Calculated properties

| Crystal | System | Theory | Remark | r(O-Al) at the TS, bond formed [Å] | r(H-O) at the TS, bond formed [Å] | r(H-O) at the TS, bond broken [Å] | Minimum possible magnitude of the TS imaginary frequency [cm⁻¹] |
|---|---|---|---|---|---|---|---|
| bare (0001) surface of α-Al$_{2}$O$_{3}$ | ligand transfer O* + Hhfac → O-H* + hfac*, which hands hfac to a top Al atom (originally bonded to 3 O), lateral cell area of 1.37 nm² | r²SCAN+rVV10 | the saddle covers only a later part of the step; the saddle may be that of another motion | 2.13 | 0.99 | 1.68 | 99 |